Calculations on the etch step (*O)2SiF2 + H2O(g) → (*O)SiF2(OH) + *OH (H2O breaking the Si-O back bond) on F/SiO₂(0001) (α-quartz, F coverage 9.7 nm⁻²) (simulation box with 1.44 nm² in-plane area) with RPBE//r²SCAN+rVV10 (remark: not checked against measurements) yield an energy of adsorption before reaction (negative = favourable) of 0.02 eV and a reaction energy from separated reactants to product of 0.19 eV. With r²SCAN+rVV10, we obtain for the etch step HF(g) → F (on 3 Ru) + H (on 3 Ru) (HF breaking its H-F bond) on adsorbate-free Ru(0001) (periodic surface cell, 1.01 nm² in area) (remark: not checked against measurements) an adsorption energy of the reactant in the initial state, negative when bound of -0.33 eV and a reaction energy from the separated reactants to the product of -1.17 eV. Calculations on the reaction SiH2Cl2(g) → SiH2Cl* + Cl* (dissociative adsorption; SiH2Cl goes to the Ge atom and Cl to the Si atom) at two neighbouring rebonded atoms at a step's foot (bare Si and bare Ge) on otherwise H-covered Si(001)-(2×1) with SB steps (rebonded) (slab model with a 4.73 nm² lateral cell) with HSE06-D3(BJ)//r²SCAN+rVV10 (remark: not checked against measurements) yield a ΔE_ads before reaction (negative if bound) of -0.62 eV and a reaction energy relative to the separated reactants of -2.56 eV. With RPBE//r²SCAN+rVV10, we obtain for the reaction In(CH3)3(g) + H* → In(CH3)2* + CH4(g) (exchange with a surface group; the molecule's C atom bonds to the surface group's H atom, and the rest of the molecule stays on the surface) at a surface N atom on H-covered GaN(000-1) (H on three top atoms in four, 1.05 nm² cell) (remark: not checked against measurements) a ΔE_ads before reaction (negative if bound) of -0.46 eV, a net reaction energy including product desorption, from separated reactants to separated products of -0.49 eV, a reaction energy ΔE, separated reactants → adsorbed products (before desorption) of -0.40 eV and a desorption energy of the gas-phase product of -0.09 eV. Calculations on the reaction BCl3(g) → BCl2* + Cl* (dissociative adsorption) at two bonded surface atoms (bare Si and bare Si) on otherwise H-covered Si(110) (1.25 nm² cell) with rev-vdW-DF2//r²SCAN+rVV10 (remark: not checked against measurements) yield a ΔE_ads before reaction (negative if bound) of -0.36 eV and a reaction energy relative to the separated reactants of -2.11 eV. With HSE06-D3(BJ)//r²SCAN+rVV10, we obtain for the etch step (*N)SiF3 + PF5(g) → *N(PF4) + SiF4(g) (PF5 breaking the last Si-N back bond; once the site has reacted with 2 HF; the site also has a dative bond) on (0001) surface of β-Si₃N₄ with 6.0 NH₂ nm⁻² and 6.0 NH nm⁻² (periodic surface cell, 1.50 nm² in area) (remark: not checked against measurements; the reference surface relaxed to a lower form) an adsorption energy of the reactant in the initial state, negative when bound of -0.27 eV. With RPBE//r²SCAN+rVV10, we obtain for the etch step *HfBr2 + HBr(g) → *HfBr2-Br + H (on 1 O) (HBr splitting its H-Br bond; once the site has reacted with 2 HBr) on clean (001)-oriented slab of monoclinic HfO₂ (periodic surface cell, 1.06 nm² in area) (remark: not checked against measurements; the surface is metastable, as it has a lower form) an adsorption energy of the reactant in the initial state, negative when bound of 0.11 eV. With HSE06-D3(BJ)//r²SCAN+rVV10 with a ωB97M-V cluster correction, we obtain for the etch step (*C)3SiH + H2O(g) → (*C)2SiH(OH) + *CH (H2O breaking the Si-C back bond) on H/4H-SiC(0001) at a coverage of one H on every surface Si site (simulation box with 0.98 nm² in-plane area) (remark: not checked against measurements; on the hexagonally stacked one of this polytype's two terraces) an energy of adsorption before reaction (negative = favourable) of -0.10 eV and a reaction energy from separated reactants to product of 0.93 eV. Calculations on the reaction O-H* + ZnCl2 → O-ZnCl* + HCl (first ligand exchange) on hydroxylated bixbyite In2O3(111), with 3.4 bridging OH per nm² (1.78 nm² cell) with rev-vdW-DF2//r²SCAN+rVV10 (remark: not checked against measurements) yield a ΔE_ads before reaction (negative if bound) of -1.94 eV, a net reaction energy including product desorption, from separated reactants to separated products of 0.06 eV, a reaction energy ΔE, separated reactants → adsorbed products (before desorption) of -0.26 eV and a desorption energy of the gas-phase product of 0.32 eV. With rev-vdW-DF2//r²SCAN+rVV10, we obtain for the reaction Ga(C2H5)3(g) → Ga(C2H5)2* + C2H5* (dissociative adsorption; Ga(C2H5)2 goes to the P atom and C2H5 to the In atom) at two top atoms that surface each other across a trough (bare In and bare P) on clean InP(110) (1.47 nm² cell) (remark: not checked against measurements) a ΔE_ads before reaction (negative if bound) of -1.30 eV and a reaction energy relative to the separated reactants of -1.19 eV. Calculations on the ligand transfer F* + CCl4 → Cl* + CFCl3, which hands Cl to a top Zr atom (originally bonded to 6 F) on (100)-oriented β-ZrF₄ surface (periodic surface cell, 1.54 nm² in area) with r²SCAN+rVV10 (remark: not checked against measurements) yield an adsorption energy of the reactant in the initial state, negative when bound of -0.58 eV, a reaction energy ΔE = E(separated products) − E(separated reactants) of -0.01 eV, a reaction energy before product desorption, relative to the separated reactants of -0.19 eV and a desorption energy of the volatile product of 0.18 eV. With rev-vdW-DF2//r²SCAN+rVV10, we obtain for the reaction HfCl4 → HfCl3* + Cl* (dissociative adsorption) on bare β-Ga2O3(010) (1.37 nm² cell) (remark: not checked against measurements) a ΔE_ads before reaction (negative if bound) of -3.36 eV, a reaction energy relative to the separated reactants of -3.52 eV and a reaction energy relative to the separated reactants, product at the best site found of -3.94 eV. With r²SCAN+rVV10, we obtain for the reaction SiCl4(g) → SiCl3* + Cl* (dissociative adsorption) at the two atoms of one dimer (bare Ge and bare Ge) on otherwise H-covered Ge(001)-2×1 (2.56 nm² cell) (remark: not checked against measurements) a ΔE_ads before reaction (negative if bound) of -0.43 eV and a reaction energy relative to the separated reactants of -1.79 eV. With r²SCAN+rVV10, we obtain for the reaction O-H* + AlMe2(OiPr) → O-AlMe(OiPr)* + CH4 (first ligand exchange) on hydroxylated alpha-Al₂O₃ (0001) surface with 15.3 bridging OH groups per square nanometre (slab model with a 1.37 nm² lateral cell) (remark: not checked against measurements) a ΔE_ads before reaction (negative if bound) of -2.24 eV, a net reaction energy including product desorption, from separated reactants to separated products of -2.61 eV, an E_rxn at the most stable site found (separated products vs. separated reactants) of -3.03 eV, a reaction energy ΔE, separated reactants → adsorbed products (before desorption) of -2.78 eV and a desorption energy of the gas-phase product of 0.16 eV. With RPBE//r²SCAN+rVV10, we obtain for the reaction SiH3CH3(g) → SiH2CH3* + H* (dissociative adsorption; SiH2CH3 goes to the As atom and H to the Si atom) at the two atoms of one dimer (bare Si and bare As) on clean silicon (001) surface with a 2×1 reconstruction (slab model with a 2.36 nm² lateral cell) (remark: not checked against measurements) a ΔE_ads before reaction (negative if bound) of -0.04 eV and a reaction energy relative to the separated reactants of -0.71 eV. Calculations on the reaction GeH4(g) → GeH3* + H* (dissociative adsorption) at the two atoms of one dimer (bare Si and bare Si) on clean Si(001)-(2×1) surface with one Sn substituted just below the reaction site (slab model with a 2.36 nm² lateral cell) with HSE06-D3(BJ)//r²SCAN+rVV10 (remark: not checked against measurements) yield a ΔE_ads before reaction (negative if bound) of -0.49 eV and a reaction energy relative to the separated reactants of -2.44 eV.